1. TaMo(110) surface (space group I4/mmm, tetragonal), 8.0 Å film: DFT (r2SCAN) vacuum work function 3.96 eV
2. In7GaP6As2 (space group P3m1), Pb substituting for In (site 7 of 7), 1 in 21: optB88-vdW (remark: doubtful: it includes the strain energy of another functional's geometry) energy of substitution 1.08 eV
3. ScZrRuGa (space group P4mm, tetragonal): r²SCAN+rVV10 density of states within about 0.4 eV of the Fermi energy 0.354 states/eV per atom
4. La2Pt3AgSi4 (space group P-4m2), Ge substituting for Si (site 1 of 3), 25% Ge: rVV10 density of states within about 0.4 eV of the Fermi energy 0.484 states/eV per atom
5. Li2MoOF5 (space group Cm, monoclinic), neutral F vacancy defect (Vac_F) (site 2 of 3), 27-atom cell: N12 (remark: doubtful: the moment doesn't fit the electron count, so bands are partly filled on this k-mesh) net spin magnetic moment per cell 2.88 μB, maximum atom-resolved spin moment 1.495 μB
6. WMo4Ge10 (space group Fmmm): DFT (PBEsol) elastic Debye temperature θ_D 520.1 K
7. Rh6CoPt2 (space group C2/m), (100) surface, 10.8 Å film: DFT (r2SCAN) avg. NN distance r_NN 2.607 Å, film thickness t from the outermost nuclear positions 9.943 Å, closest atom–atom distance 2.517 Å
8. CaTi2N3(100) surface (space group Immm, orthorhombic), 9.9 Å film: DFT (r2SCAN) density of states within about 0.2 eV of the Fermi energy 0.408 states/eV per atom
9. ScRu4Sn3 (space group I4/mmm, tetragonal), As atom occupying a Sn lattice site (As_Sn) (site 2 of 2), 1 in 12: DFT (r2SCAN) (remark: doubtful) energy of substitution 0.49 eV
10. Hf3RhCo2 (space group Cmmm, orthorhombic): DFT (PBEsol) formation energy per atom -0.54 eV per atom
11. ordered ZrSe0.5S0.5 (space group Imma, orthorhombic): DFT (r2SCAN) formation energy per atom -1.51 eV per atom
12. Zr8Cr2FePt (space group C222, orthorhombic): DFT (PBEsol) average volume per atom 18.9 Å³/atom